Simulation summary

## AsSeCl (P3m1, No. 156)
r2SCAN+D3(BJ) results
remark: without LO-TO splitting
highest zone-center phonon frequency: 283 cm-1

## La2YFe3Si6 (C2/m, No. 12), [100]–[010] shear strain: +3.38%
HSE06 results
density of states within about 0.4 eV of the Fermi level: 0.541 states/eV per atom
energy relative to the unstrained cell: 3.584 meV/atom
shear stress: 1.986 GPa

## InGaSSe2 (Cc, No. 9)
N12 results
remark: doubtful: it includes the strain energy of another functional's geometry
energy of mixing from In2SSe2 and Ga2SSe2 in the I41md structure: -1.814 meV/atom

## V3Ni2 (I4/mmm), +2% uniaxial strain along [001], other dimensions held
PET-OMat-S (machine-learned potential) results
lowest optical phonon at the zone centre (negative if imaginary): 106.2 cm⁻¹

## BeCdSeTe (Pmm2, No. 25), biaxial ε∥ = +1%, (100) plane
r2SCAN results
volume: 25.8 Å³/atom

## W2Ga (I4/mcm, No. 140)
HSE06 results
formation energy: 0.29 eV/atom

## WTi2C3 (Cm, No. 8)
PBEsol results
density of states within about 0.2 eV of the Fermi level: 0.570 states/eV per atom
Drude plasma energy (mean over directions): 2.287 eV
resistivity times mean free path, ρλ (mean over directions): 20.42 10⁻¹⁶ Ω m²

## MgSe (P4/nmm)
HSE06+D3 results
remark: doubtful: two programs disagree under rev-vdW-DF2
lattice constant c: 4.490 Å

## TiNb3B4 (Pmm2, No. 25)
HSEsol+SOC results
computed band gap: 0.00 eV

## AlInSiS (Cc)
PBEsol results
formation energy: -0.25 eV/atom

## BAl3P2As2 (Pmm2, No. 25)
WC results
hole mass (harmonic mean over directions): 0.292 m_e

## alpha-SnSe, [010]–[100] shear strain: +2.25%
r2SCAN+rVV10 results
lowest optical phonon at the zone centre (negative if imaginary): 33.24 cm⁻¹

## CaZnPtGe2 (I-4m2, No. 119)
PBEsol results
lowest optical phonon at the zone centre (negative if imaginary): 25.98 cm⁻¹
resistivity from phonons at 300 K (in the basal plane): 32.62 μΩ cm
resistivity from phonons at 300 K (along c): 27.49 μΩ cm
electron-phonon coupling constant λ: 0.602
electrons' mean free path at 300 K: 5.325 nm

## ZrRh5 (P2/m)
LDA (VWN) results
density of states within about 0.4 eV of the Fermi level: 1.118 states/eV per atom

## Pb5SSe3Te (I4mm, No. 107), uniaxial [001] strain of -2.25%
GFN1-xTB (tight binding) results
volume: 26.8 Å³/atom

## MoPt (P21/m, No. 11)
r2SCAN results
remark: doubtful
mean Fermi velocity: 4.370 10⁵ m/s